| Crystal | Symmetry | System | Theory | Remark | Work function [eV] |
|---|---|---|---|---|---|
| Ca<sub>2</sub>YGa<sub>6</sub> | - | (10-10) surface slab, thickness ≈ 13 Å, indexed as {11-20} in the underlying hexagonal cell, Cd substituted for the outermost Ca | TASK | - | 4.52 |
| Zr3NbS8 | R-3m | sheet, 2 layers | v2-sregTM | - | 5.49 |
| LaZrCu | Cmcm, #63 | (001) surface, thickness t = 4.9 Å | r2SCAN meta-GGA | - | 3.08 |
| HfTaNb<sub>2</sub>S<sub>8</sub> | - | free-standing 2D crystal | DFT (PBEsol) | - | 5.55 |
| Zn<sub>4</sub>Al | R-3m, #166 | (10-11) surface, thickness t = 9.6 Å | r2SCAN meta-GGA | - | 4.22 |
| CrAl | Pnma | (010) surface, 8.3 Å film | DFT (PBEsol) | doubtful | 4.60 |
| SrAu<sub>2</sub>Cu | R-3m, #166 | (10-10) surface, thickness t = 7.7 Å | HSE06 hybrid DFT | - | 3.42 |
| BaCd2 | Imma | (110) surface, 11.0 Å film | HSE06 hybrid DFT | - | 2.85 |
| Mg<sub>3</sub>Y<sub>3</sub>Cu<sub>2</sub>Ga | P-62m, #189 | (10-10) surface, thickness t = 12.9 Å | r2SCAN+D3(BJ)-ATM | - | 3.16 |
| Ca<sub>4</sub>PtAu | P4/mmm, #123 | (101) surface, thickness t = 16.2 Å | vdW-DF-C09 | - | 1.76 |
| Ca<sub>2</sub>PdAu | - | (110) surface slab, thickness ≈ 10 Å | r2SCAN meta-GGA | - | 2.76 |
| Co<sub>2</sub>Pt<sub>6</sub>Ni | Fmmm, #69 | (010) surface, thickness t = 22.5 Å | r2SCAN+rVV10 | - | 5.43 |